Relaxed structures from a DFT study of these cases:
- C on O's site with added H near the interface of amorphous SiO2 on β-Ga2O3(-201)
- C on O's site near the interface of amorphous SiO2 on β-Ga2O3(-201)

They can include metastable forms and reference structures, such as a clean host or a free molecule. Learned potentials proposed many of the starting structures, and made any amorphous part.

A periodic cell (CGa60O155Si33, charge +3, net moment 1 μB), relaxed in HSE06:
249
Lattice="10.5862 0 0 0.3246 10.5813 0 0 0 27.0751" pbc="T T T"
Ga 8.015 0.613 0.287
Ga 4.118 6.813 0.273
Ga 10.286 2.924 0.564
Ga 1.787 4.772 0.636
O 9.778 1.156 0.796
O 8.065 9.422 0.832
O 3.524 5.174 0.882
O 5.826 7.183 0.884
O 9.022 6.59 1.009
O 1.418 3.07 1.14
O 2.057 0.358 1.181
Ga 6.394 8.855 1.188
O 10.792 8.915 1.208
O 6.963 1.659 1.339
O 3.048 8.001 1.332
O 4.116 2.403 1.437
O 6.311 4.519 1.438
O 9.1 3.894 1.524
O 5.148 10.115 1.456
O 0.87 5.974 1.661
Ga 0.161 0.112 2.199
Ga 5.331 1.231 2.225
Ga 7.462 3.257 2.196
Ga 4.581 4.099 2.181
Ga 9.057 8.471 2.18
Ga 6.595 6.143 2.307
Ga 3.521 9.623 2.317
Ga 2.483 2.111 2.368
Ga 1.489 7.562 2.361
Ga 9.724 5.482 2.463
O 7.212 8.043 2.913
O 9.536 10.076 3.181
O 0.794 1.529 3.292
O 10.097 7.32 3.343
O 1.727 9.316 3.276
O 3.47 0.745 3.398
O 5.799 2.9 3.383
O 3.015 3.666 3.419
O 8.003 5.402 3.407
O 5.118 5.696 3.405
O 6.344 0.167 3.569
O 8.529 2.332 3.593
O 4.506 8.578 3.638
O 10.71 4.428 3.739
O 2.315 6.565 3.78
Ga 8.036 0.641 4.021
Ga 10.232 2.709 4.109
Ga 6.176 9.101 4.115
Ga 1.859 4.832 4.163
Ga 4.048 6.904 4.193
Ga 1.615 9.406 5.137
Ga 3.416 0.957 5.214
Ga 5.623 3.098 5.171
Ga 7.835 5.234 5.218
Ga 10.021 7.306 5.176
O 5.079 1.441 5.798
O 7.304 3.59 5.798
O 3.243 9.873 5.843
O 7.938 0.716 5.913
O 9.485 5.71 5.908
O 1.062 7.797 5.867
O 8.812 8.5 5.881
O 0.152 0.021 5.966
O 10.116 2.816 6.018
O 6.656 6.411 6.025
O 6.037 9.195 5.976
O 2.311 2.138 6.112
O 4.521 4.237 6.128
O 1.715 4.914 6.061
O 3.894 7.051 6.074
Ga 9.46 10.053 6.822
Ga 8.345 2.476 6.947
Ga 7.256 7.966 6.873
Ga 6.103 0.371 6.968
Ga 0.731 1.558 7.022
Ga 10.543 4.539 7.023
Ga 5.096 5.834 7.041
Ga 2.143 6.673 7.007
Ga 2.932 3.685 7.067
Ga 4.259 8.838 7.072
O 6.759 1.895 7.912
O 7.69 9.674 7.872
O 9.523 1.174 7.967
O 1.075 3.302 8.137
O 8.953 4.061 8.079
O 3.296 5.423 8.072
O 0.629 6.038 8.123
O 5.486 7.63 8.064
O 2.715 8.213 8.118
O 4.906 10.393 8.107
O 6.146 4.849 8.322
O 10.382 8.986 8.29
O 1.704 0.521 8.356
O 8.274 7.075 8.431
O 3.949 2.682 8.456
Ga 5.697 3.125 8.693
Ga 10.103 7.24 8.805
Ga 1.531 9.41 8.831
Ga 3.399 0.977 8.926
Ga 7.837 5.272 8.879
Ga 8.02 9.041 9.496
Ga 9.363 1.138 9.777
Ga 3.039 5.523 9.887
Ga 5.202 7.773 9.886
Ga 0.838 3.4 9.981
O 7.947 2.297 10.16
O 4.719 6.052 10.407
O 9.07 10.15 10.455
O 0.289 1.75 10.585
O 2.528 3.881 10.576
O 6.878 8.181 10.56
O 6.044 3.342 10.68
O 1.969 6.771 10.73
O 9.815 7.33 10.683
O 1.279 9.455 10.701
O 3.138 1.121 10.795
O 7.654 5.373 10.768
O 4.154 8.969 10.772
O 10.282 4.539 10.995
C 7.231 2.72 11.14
Ga 5.623 5.061 11.684
Ga 0.478 6.151 11.681
Ga 7.894 7.03 11.713
Ga 10.195 9.123 11.666
Ga 1.355 0.657 11.846
Ga 2.617 8.318 11.754
Ga 3.386 2.758 11.943
Ga 8.691 4.177 12.053
Ga 4.449 10.386 12.122
O 8.628 8.588 12.547
O 10.299 0.12 12.68
O 4.751 1.519 12.652
O 4.18 4.339 12.705
O 6.281 6.456 12.671
O 0.672 7.827 12.846
O 2.775 9.966 12.75
Ga 6.477 1.996 12.871
O 1.848 2.251 12.902
O 1.412 5.104 12.976
O 3.596 7.206 12.993
O 8.865 5.876 13.06
O 5.651 9.369 13.194
O 9.603 2.931 13.302
O 7.511 0.636 13.65
O 6.821 3.659 13.619
Ga 3.076 5.595 13.616
Ga 7.425 9.4 13.619
Ga 9.285 1.161 13.712
Ga 0.757 3.517 13.684
Ga 5.285 7.614 13.763
Si 8.378 6.553 14.541
Si 0.537 7.865 14.489
O 7.296 7.783 14.571
O 1.605 6.8 15.05
O 0.847 9.371 14.966
O 9.727 7.284 15.066
Si 6.975 3.924 15.219
O 0.657 4.161 15.383
O 7.83 5.29 15.404
O 4.724 7.254 15.432
O 9.383 0.562 15.601
O 3.082 5.089 15.633
O 7.68 2.559 15.766
O 5.505 4.039 15.863
Si 1.43 5.439 15.949
Si 0.588 10.409 16.169
O 1.254 1.074 16.363
O 3.215 2.773 16.494
Si 8.151 1.254 16.578
Si 4.078 4.118 16.58
Si 4.823 8.038 16.807
O 6.954 0.252 16.933
O 3.899 9.393 16.875
O 6.373 8.449 17.119
Si 2.159 1.966 17.412
O 0.871 5.865 17.362
O 0.449 9.523 17.468
O 9.01 1.617 17.86
Si 6.768 9.703 18.049
O 4.217 4.626 18.094
O 4.253 7.175 18.056
O 8.202 4.069 18.216
O 3.098 1.053 18.316
O 1.272 2.9 18.374
Si 3.822 10.086 18.359
O 6.43 5.97 18.739
O 9.105 6.39 18.724
Si 10.722 6.227 18.777
Si 4.821 5.928 18.901
O 5.385 10.052 18.859
Si 8.525 2.686 18.982
Si 0.965 9.175 18.986
O 8.002 9.418 19.041
Si 7.881 5.394 19.111
O 2.55 9.438 19.146
O 0.742 7.617 19.269
O 7.113 2.177 19.575
Si 0.664 3.427 19.802
O 0.539 5.032 19.758
O 10.52 10.065 19.862
O 9.769 2.795 19.988
Si 8.977 9.737 20.31
O 4.329 5.989 20.421
O 7.852 4.921 20.645
O 8.02 0.381 21.12
Si 6.91 1.54 21.066
O 1.548 3.052 21.061
O 5.416 0.964 21.199
O 9.119 8.49 21.318
O 3.29 10.344 21.722
Si 4.405 5.622 22.018
O 7.31 2.708 22.099
Si 7.279 4.326 22.051
Si 4.148 0.822 22.192
O 5.727 4.719 22.211
O 3.562 2.292 22.419
Si 2.372 3.358 22.419
O 3.048 4.821 22.4
O 0.91 8.803 22.53
Si 9.859 8.623 22.765
Si 2.175 9.801 22.829
O 4.55 6.914 22.975
O 8.263 4.915 23.17
O 1.202 0.59 23.354
O 9.28 9.973 23.458
O 4.729 0.348 23.616
O 9.382 7.312 23.578
O 1.392 3.144 23.713
O 3.104 9.193 23.997
Si 8.293 6.222 24.119
O 6.78 6.713 24.244
Si 0.858 1.764 24.375
Si 5.246 7.155 24.447
O 9.858 1.627 24.661
Si 4.425 9.888 24.657
Si 8.973 0.246 24.821
O 5.464 8.708 24.915
O 7.647 0.703 25.587
O 8.73 5.79 25.596
O 4.314 6.51 25.581
O 1.542 1.512 25.843
O 9.938 9.745 25.874
O 3.711 0.063 26.039
O 0.264 7.258 26.256
O 1.82 9.422 26.277
Si 2.218 0.247 26.61
Si 0.391 8.812 26.628
O 0.164 4.657 26.664
Si 9.825 6.068 26.715

A periodic cell (CGa60O155Si33, charge +2), relaxed in HSE06:
249
Lattice="10.5862 0 0 0.3246 10.5813 0 0 0 27.0751" pbc="T T T"
Ga 7.995 0.586 0.331
Ga 4.102 6.814 0.294
Ga 10.256 2.901 0.617
Ga 1.757 4.757 0.67
O 9.766 1.125 0.823
O 3.504 5.159 0.857
O 5.812 7.162 0.916
O 8.047 9.393 0.867
O 8.994 6.562 1.036
O 1.405 3.039 1.136
O 2.053 0.329 1.208
O 10.777 8.889 1.238
Ga 6.38 8.829 1.276
O 6.937 1.624 1.381
O 3.036 7.987 1.367
O 4.097 2.372 1.464
O 6.28 4.478 1.463
O 5.133 10.091 1.505
O 9.064 3.868 1.56
O 0.837 5.966 1.685
Ga 0.148 0.079 2.234
Ga 7.433 3.223 2.249
Ga 4.546 4.076 2.194
Ga 9.04 8.441 2.22
Ga 5.307 1.2 2.286
Ga 6.562 6.103 2.335
Ga 2.462 2.087 2.393
Ga 1.479 7.543 2.397
Ga 3.515 9.598 2.381
Ga 9.686 5.463 2.51
O 7.197 8.008 2.954
O 9.525 10.04 3.216
O 0.774 1.508 3.299
O 1.708 9.296 3.311
O 3.465 0.725 3.434
O 5.77 2.858 3.417
O 2.979 3.664 3.41
O 7.953 5.348 3.437
O 5.077 5.663 3.418
O 10.043 7.286 3.395
O 6.34 0.111 3.624
O 8.512 2.281 3.63
O 10.696 4.387 3.734
O 4.516 8.54 3.675
O 2.303 6.541 3.788
Ga 8.031 0.589 4.087
Ga 10.215 2.678 4.147
Ga 1.828 4.818 4.19
Ga 4.028 6.875 4.241
Ga 6.183 9.045 4.207
Ga 5.587 3.05 5.204
Ga 9.945 7.291 5.245
Ga 1.559 9.38 5.187
Ga 3.39 0.909 5.263
Ga 7.761 5.208 5.26
O 7.262 3.542 5.834
O 5.062 1.392 5.854
O 9.438 5.645 5.89
O 1.019 7.755 5.867
O 3.213 9.819 5.852
O 7.921 0.653 5.975
O 2.229 2.103 6.047
O 10.088 2.788 6.034
O 8.744 8.451 6.013
O 0.408 10.562 6.016
O 1.675 4.904 6.075
O 6.578 6.375 6.058
O 3.84 7.012 6.106
O 6.027 9.132 6.052
O 4.466 4.18 6.152
Ga 6.108 0.291 7.002
Ga 8.344 2.415 6.963
Ga 2.838 3.639 7.049
Ga 9.414 10.006 6.978
Ga 0.693 1.513 7.052
Ga 10.484 4.532 7.061
Ga 5.019 5.792 7.08
Ga 2.066 6.652 7.076
Ga 7.203 7.885 7.067
Ga 4.214 8.785 7.112
O 6.789 1.838 7.971
O 7.628 9.646 8.029
O 9.516 1.196 8.052
O 1.088 3.295 8.103
O 8.914 3.949 8.112
O 3.25 5.402 8.127
O 0.515 6.057 8.111
O 5.428 7.554 8.115
O 2.667 8.184 8.133
O 4.879 10.319 8.119
O 1.71 0.464 8.339
O 6.032 4.732 8.346
O 10.357 8.942 8.299
O 3.816 2.567 8.355
O 8.188 6.812 8.376
Ga 5.545 3.003 8.54
Ga 9.918 7.239 8.805
Ga 1.474 9.38 8.839
Ga 7.729 5.111 8.874
Ga 3.386 0.879 8.98
Ga 7.56 9.775 9.845
Ga 9.335 1.5 9.902
Ga 1.047 3.377 9.948
Ga 3.125 5.53 9.967
Ga 5.251 7.716 9.96
O 6.109 0.706 10.361
O 0.509 1.722 10.524
O 5.781 2.879 10.507
O 4.83 5.979 10.489
O 6.954 8.182 10.491
O 9.129 10.398 10.461
O 2.694 3.841 10.595
O 9.77 7.303 10.683
O 1.273 9.426 10.696
O 10.445 4.545 10.835
O 7.602 5.02 10.822
O 1.986 6.731 10.788
O 4.163 8.923 10.793
O 3.234 1.093 10.852
C 6.244 1.786 11.014
Ga 8.902 3.566 11.286
Ga 10.177 9.216 11.59
Ga 0.401 6.174 11.725
Ga 8.016 7.046 11.655
Ga 5.794 5.015 11.811
Ga 2.592 8.303 11.756
Ga 1.371 0.674 11.883
Ga 3.386 2.757 12.051
Ga 4.424 10.383 12.148
O 8.605 8.734 12.446
O 10.317 0.148 12.691
O 4.247 4.348 12.731
O 6.391 6.519 12.654
O 0.687 7.894 12.835
O 2.752 9.947 12.756
O 1.802 2.29 12.933
O 4.535 1.5 12.993
Ga 6.305 1.902 13
O 1.425 5.123 12.957
O 9.039 6.109 12.982
O 3.646 7.22 12.999
O 9.563 2.96 13.158
O 5.676 9.399 13.178
O 6.772 3.632 13.435
Ga 9.27 1.215 13.645
Ga 0.675 3.578 13.64
Ga 3.098 5.607 13.564
Ga 7.45 9.434 13.622
O 7.497 0.67 13.724
Ga 5.339 7.636 13.741
Si 8.471 6.641 14.439
Si 0.567 7.942 14.473
O 7.354 7.847 14.565
Si 6.995 3.982 15.035
O 1.623 6.858 15.029
O 0.906 9.439 14.968
O 9.764 7.39 15.101
O 7.869 5.325 15.21
O 0.629 4.219 15.352
O 4.791 7.298 15.429
O 9.419 0.646 15.562
O 7.685 2.627 15.644
O 3.086 5.127 15.581
O 5.53 4.114 15.715
Si 1.434 5.487 15.898
Si 0.617 10.496 16.139
O 1.288 1.157 16.35
Si 8.163 1.34 16.493
O 3.273 2.838 16.489
Si 4.132 4.19 16.499
Si 4.873 8.105 16.787
O 3.951 9.464 16.844
O 6.978 0.336 16.895
O 6.419 8.522 17.113
O 0.907 5.894 17.335
Si 2.201 2.04 17.393
O 0.461 9.634 17.456
O 8.995 1.732 17.786
O 4.322 4.71 18.007
O 4.284 7.264 18.049
Si 6.809 9.79 18.023
O 8.128 4.139 18.195
O 3.129 1.117 18.302
Si 3.861 10.153 18.326
O 1.316 2.964 18.371
Si 10.758 6.28 18.737
O 9.138 6.429 18.704
O 6.461 6.103 18.781
O 5.424 10.136 18.834
Si 8.495 2.754 18.936
Si 4.85 6.004 18.873
Si 1 9.242 18.949
O 8.043 9.515 19.025
Si 7.895 5.468 19.106
O 2.587 9.497 19.108
O 0.771 7.68 19.211
O 7.115 2.196 19.566
O 0.574 5.099 19.739
Si 0.661 3.49 19.777
O 9.755 2.878 19.921
O 10.57 10.109 19.866
Si 9.023 9.796 20.3
O 4.316 6.004 20.385
O 7.883 4.974 20.637
O 8.09 0.444 21.123
Si 6.944 1.565 21.066
O 1.47 3.103 21.082
O 5.478 0.928 21.251
O 9.136 8.543 21.31
O 3.326 10.326 21.724
Si 7.296 4.368 22.03
Si 4.406 5.641 21.983
O 7.326 2.75 22.084
Si 4.157 0.839 22.183
O 5.74 4.753 22.17
O 3.567 2.32 22.268
Si 2.371 3.373 22.393
O 3.055 4.834 22.378
O 0.918 8.811 22.534
Si 9.863 8.652 22.766
Si 2.188 9.807 22.825
O 4.543 6.923 22.954
O 8.275 4.941 23.162
O 1.213 0.61 23.311
O 9.301 10.001 23.477
O 9.366 7.342 23.571
O 4.642 0.47 23.674
O 1.461 3.13 23.734
O 3.098 9.215 24.014
Si 8.292 6.24 24.122
O 6.768 6.694 24.244
Si 0.909 1.749 24.388
Si 5.247 7.19 24.42
O 9.913 1.617 24.705
Si 4.426 9.911 24.661
O 5.517 8.758 24.781
Si 9.004 0.25 24.859
O 7.678 0.717 25.619
O 8.728 5.806 25.598
O 4.311 6.611 25.584
O 1.621 1.458 25.829
O 9.94 9.718 25.893
O 4.066 10.553 26.103
O 0.253 7.234 26.288
O 1.817 9.386 26.306
Si 2.241 0.196 26.647
O 10.714 4.636 26.697
Si 9.805 6.051 26.746
Si 0.386 8.787 26.661

A periodic cell (CGa60O155Si33, charge +2), relaxed in HSE06:
249
Lattice="10.5862 0 0 0.3246 10.5813 0 0 0 27.0751" pbc="T T T"
Ga 7.988 0.594 0.341
Ga 4.097 6.813 0.292
Ga 10.254 2.901 0.627
Ga 1.753 4.759 0.672
O 9.762 1.125 0.831
O 3.499 5.16 0.862
O 5.808 7.169 0.907
O 8.041 9.402 0.881
O 8.976 6.551 1.044
O 1.407 3.039 1.134
O 2.053 0.332 1.211
Ga 6.371 8.836 1.274
O 10.759 8.894 1.252
O 6.937 1.635 1.395
O 3.029 7.989 1.367
O 4.102 2.382 1.479
O 6.285 4.483 1.47
O 5.13 10.102 1.513
O 9.066 3.864 1.577
O 0.831 5.965 1.687
Ga 4.548 4.087 2.211
Ga 9.026 8.46 2.247
Ga 0.133 0.088 2.254
Ga 5.308 1.212 2.3
Ga 7.431 3.231 2.269
Ga 6.569 6.111 2.332
Ga 2.46 2.095 2.397
Ga 1.472 7.544 2.398
Ga 3.507 9.606 2.377
Ga 9.686 5.463 2.514
O 7.185 8.014 2.958
O 9.508 10.06 3.242
O 0.768 1.522 3.309
O 1.698 9.305 3.312
O 3.457 0.736 3.444
O 5.775 2.874 3.446
O 2.973 3.666 3.417
O 5.074 5.678 3.4
O 10.042 7.288 3.394
O 7.956 5.349 3.45
O 6.333 0.125 3.63
O 8.507 2.296 3.655
O 4.5 8.552 3.675
O 10.689 4.394 3.756
O 2.299 6.537 3.787
Ga 8.01 0.614 4.121
Ga 10.209 2.685 4.176
Ga 1.827 4.817 4.205
Ga 4.025 6.878 4.233
Ga 6.166 9.061 4.205
Ga 5.594 3.067 5.242
Ga 9.957 7.284 5.243
Ga 1.555 9.397 5.185
Ga 3.391 0.934 5.27
Ga 7.784 5.198 5.272
O 1.035 7.755 5.85
O 5.06 1.409 5.873
O 7.269 3.55 5.882
O 9.448 5.652 5.931
O 8.74 8.468 5.945
O 3.2 9.848 5.866
O 0.073 0.015 5.984
O 7.875 0.702 6.018
O 6.592 6.373 6.043
O 6.011 9.155 6.045
O 2.245 2.118 6.098
O 10.074 2.798 6.067
O 4.457 4.226 6.112
O 1.671 4.9 6.088
O 3.854 7.023 6.093
Ga 9.418 10.006 6.929
Ga 2.085 6.66 7.049
Ga 7.213 7.892 7.011
Ga 6.087 0.362 7.069
Ga 0.678 1.537 7.063
Ga 8.292 2.439 7.056
Ga 2.88 3.655 7.077
Ga 10.504 4.519 7.082
Ga 5.051 5.783 7.078
Ga 4.239 8.796 7.071
O 9.476 1.165 8.043
O 7.65 9.634 7.959
O 6.723 1.899 8.14
O 3.267 5.408 8.079
O 5.453 7.581 8.07
O 2.709 8.184 8.136
O 4.881 10.342 8.142
O 1.059 3.291 8.152
O 8.942 3.931 8.2
O 0.561 6.032 8.162
O 10.437 8.878 8.17
O 1.665 0.48 8.356
O 3.864 2.617 8.397
O 6.074 4.767 8.391
O 8.224 6.839 8.362
Ga 9.958 7.237 8.816
Ga 1.493 9.366 8.841
Ga 3.355 0.927 8.932
Ga 5.541 3.096 8.931
Ga 7.779 5.139 8.921
Ga 7.724 9.533 9.747
Ga 9.268 1.227 9.883
Ga 3.035 5.569 9.888
Ga 5.189 7.794 9.882
Ga 0.845 3.424 9.998
O 9.376 10.011 10.252
O 4.691 6.117 10.435
O 6.917 8.102 10.451
O 6.645 0.497 10.619
O 0.274 1.792 10.593
O 2.513 3.947 10.58
O 1.988 6.826 10.738
O 9.77 7.258 10.71
O 1.336 9.443 10.711
O 3.166 1.147 10.786
O 5.41 3.323 10.832
O 4.201 9.032 10.766
C 7.44 1.442 10.895
O 7.621 5.122 10.862
O 10.299 4.562 11.03
Ga 7.929 7.064 11.647
Ga 5.597 5.057 11.664
Ga 0.507 6.196 11.661
Ga 2.667 8.393 11.73
Ga 10.238 9.14 11.663
Ga 1.395 0.733 11.848
Ga 3.551 2.851 11.841
Ga 4.475 10.473 12.128
Ga 8.783 4.324 12.187
O 8.579 8.703 12.449
Ga 6.429 2.129 12.484
O 6.315 6.491 12.62
O 10.313 0.176 12.661
O 2.796 10.03 12.749
O 4.744 1.57 12.763
O 1.932 2.326 12.834
O 4.183 4.437 12.816
O 0.637 7.872 12.86
O 1.405 5.191 12.994
O 3.595 7.305 13.008
O 8.912 6.013 13.056
O 5.655 9.409 13.169
O 9.651 2.992 13.26
O 7.039 3.705 13.347
O 7.484 0.746 13.59
Ga 9.248 1.219 13.638
Ga 0.848 3.543 13.635
Ga 3.08 5.684 13.603
Ga 7.421 9.518 13.575
Ga 5.321 7.654 13.711
Si 8.376 6.654 14.525
Si 0.531 7.914 14.495
O 7.314 7.883 14.539
Si 6.998 3.947 15.01
O 0.857 9.421 14.959
O 1.595 6.852 15.069
O 9.72 7.352 15.104
O 7.8 5.33 15.286
O 0.697 4.171 15.351
O 4.791 7.267 15.401
O 9.381 0.618 15.555
O 7.679 2.616 15.647
O 5.489 4.03 15.57
O 3.096 5.155 15.627
Si 1.444 5.461 15.925
Si 0.583 10.481 16.133
O 1.254 1.144 16.326
O 3.247 2.822 16.45
Si 8.133 1.316 16.487
Si 4.143 4.149 16.452
Si 4.857 8.057 16.77
O 3.928 9.409 16.837
O 6.951 0.305 16.883
O 6.399 8.483 17.112
O 0.871 5.853 17.345
Si 2.182 2.023 17.363
O 0.451 9.612 17.449
O 8.965 1.703 17.782
O 4.422 4.636 17.959
O 4.271 7.189 18.017
Si 6.788 9.758 18.013
O 8.125 4.122 18.202
O 3.118 1.09 18.252
Si 3.844 10.126 18.305
O 1.311 2.942 18.359
O 9.136 6.411 18.731
O 6.473 6.1 18.797
Si 10.753 6.253 18.756
O 5.403 10.11 18.82
Si 8.482 2.73 18.936
Si 4.865 5.948 18.851
Si 0.987 9.22 18.945
O 8.023 9.489 19.016
Si 7.896 5.445 19.124
O 2.572 9.484 19.103
O 0.776 7.655 19.208
O 7.1 2.183 19.571
Si 0.656 3.458 19.77
O 0.574 5.069 19.752
O 9.75 2.845 19.91
O 10.55 10.081 19.857
Si 9.003 9.769 20.293
O 4.309 5.936 20.357
O 7.882 4.939 20.649
O 8.075 0.42 21.114
Si 6.928 1.541 21.067
O 1.467 3.058 21.07
O 5.463 0.901 21.248
O 9.116 8.524 21.311
O 3.308 10.3 21.725
Si 7.287 4.336 22.042
Si 4.395 5.605 21.966
O 7.314 2.718 22.093
Si 4.142 0.812 22.182
O 5.729 4.721 22.167
O 3.558 2.295 22.27
Si 2.359 3.344 22.385
O 3.04 4.806 22.361
O 0.895 8.794 22.536
Si 9.839 8.637 22.77
Si 2.168 9.786 22.827
O 4.528 6.891 22.936
O 8.263 4.91 23.175
O 1.199 0.591 23.311
O 9.276 9.984 23.484
O 9.342 7.323 23.57
O 4.624 0.444 23.673
O 1.445 3.111 23.725
O 3.076 9.191 24.016
Si 8.274 6.218 24.128
O 6.746 6.662 24.237
Si 0.897 1.732 24.387
Si 5.226 7.163 24.407
O 9.902 1.601 24.705
Si 4.408 9.884 24.659
O 5.501 8.732 24.762
Si 8.985 0.24 24.864
O 7.665 0.716 25.629
O 8.711 5.798 25.606
O 4.29 6.597 25.578
O 1.618 1.446 25.825
O 9.919 9.71 25.9
O 4.054 10.524 26.104
O 0.231 7.233 26.3
O 1.795 9.382 26.316
Si 2.231 0.186 26.65
O 10.703 4.633 26.704
Si 0.364 8.785 26.675
Si 9.787 6.045 26.755
